First-principles data

| crystal | space group | functional | ⟨V_Bader⟩(Ba) [Å3] | ⟨V_Bader⟩(Sn) [Å3] | ⟨V_Bader⟩(Te) [Å3] | ⟨V_Bader⟩(I) [Å3] |
|---|---|---|---|---|---|---|
| Ba₆SnTe₃I₂ | C2/m | r2SCAN+rVV10 | 30.9 | 64.1 | 57.1 | 54.5 |